Calculated properties

Ga2Al (P4/mmm), (001) surface, 18.4 Å film
functional: r2SCAN+D3(BJ)
γ_surf: 0.7 J/m^2

monoclinic Ca₂Pt₂In(010) (#15), 11.3 Å slab
functional: HSE
remark: doubtful: it includes the strain energy of another functional's geometry
γ_surf: 0.9 J/m^2

tetragonal ScNi₄As₂(001) (#136), 9.3 Å slab
functional: GGA-PBEsol
γ_surf: 1.8 J/m^2

TaNb2Mo5 (I4/mmm), (100) surface, 11.2 Å film
functional: HSE12s
remark: doubtful: it includes the strain energy of another functional's geometry
γ_surf: 3.1 J/m^2

EuHgPb (P63mc), (10-10) surface, 12.9 Å film
functional: HSE
remark: doubtful: it includes the strain energy of another functional's geometry
γ_surf: 0.8 J/m^2

antifluorite Rb2O (Fm-3m), (110) surface, 14.2 Å film
functional: HSE
γ_surf: 0.3 J/m^2

tetragonal LaRh₂SbAs(100) (#129), 8.8 Å slab
functional: HSE
remark: doubtful: it includes the strain energy of another functional's geometry
γ_surf: 1.1 J/m^2

orthorhombic Zn₃S₂Te(010) (#44), 11.9 Å slab
functional: HSEsol
remark: doubtful: it includes the strain energy of another functional's geometry
γ_surf: 0.5 J/m^2

tetragonal BaY₄In₅(101) (#123), 11.1 Å slab
functional: r2SCAN+SOC
γ_surf: 1.1 J/m^2

tetragonal MnFe₄(001) (#139), 14.0 Å slab
functional: PET-OMat-S (machine-learned potential)
γ_surf: 2.6 J/m^2

orthorhombic MnCo(100) (#51), 5.8 Å slab
functional: DFT-LDA
remark: doubtful: it includes the strain energy of another functional's geometry
γ_surf: 3.5 J/m^2

CdGeO3 (C2/c), (001) surface, 5.3 Å film
functional: GGA-PBEsol
γ_surf: 0.8 J/m^2